1. HfRuN2 (P4/mmm): PET-OMat-S (machine-learned potential) lowest optical-branch frequency at the BZ center (negative for an imaginary mode) -128.1 cm^-1
2. CuAu-ordered Ga2AsSb: PBEsol lowest optical-branch frequency at the BZ center (negative for an imaginary mode) 58.75 cm^-1
3. ferroelectric NaNO2, +1.6% uniaxial strain along [010], other dimensions held: CHGNet 0.3.0 (machine-learned potential) (remark: doubtful: it relaxed to a cell whose proportions differ from the given one's by over 8%) lowest optical-branch frequency at the BZ center (negative for an imaginary mode) 67.36 cm^-1
4. Al3PAs2 (No. 119): RPBE lowest optical-branch frequency at the BZ center (negative for an imaginary mode) 94.54 cm^-1, ⟨ε∞⟩ 8.940, static refractive index n(0) averaged over directions 2.990
5. rutile SnO2 (No. 136), -0.8% biaxial strain in the (001) plane: MACE-MPA-0 (machine-learned potential) lowest optical-branch frequency at the BZ center (negative for an imaginary mode) 104.6 cm^-1
6. Nb2W3 (I4/mmm): PET-MAD-S 1.6 (machine-learned potential) lowest optical-branch frequency at the BZ center (negative for an imaginary mode) 93.72 cm^-1
7. YSeH (P-6m2), -2.4% uniaxial strain along [11-20]: PBEsol lowest optical-branch frequency at the BZ center (negative for an imaginary mode) 191.5 cm^-1
8. CsTlF2 (No. 123): PBEsol lowest optical-branch frequency at the BZ center (negative for an imaginary mode) -136.7 cm^-1, ⟨ε∞⟩ 3.252, static refractive index n(0) averaged over directions 1.803, ne − no -0.005
9. zinc-blende AlP, +2.25% biaxial strain in the (001) plane, other dimensions held: GFN1-xTB (tight binding) lowest optical-branch frequency at the BZ center (negative for an imaginary mode) 339.4 cm^-1
10. InTaO4 (No. 115): PBE lowest optical-branch frequency at the BZ center (negative for an imaginary mode) -33.03 cm^-1
11. B2 TiRu, +3% uniaxial strain along [001]: PBEsol lowest optical-branch frequency at the BZ center (negative for an imaginary mode) 217.6 cm^-1
12. SiGe (No. 160), +1.6% biaxial strain in the (0001) plane: Tersoff (force field) lowest optical-branch frequency at the BZ center (negative for an imaginary mode) 169.7 cm^-1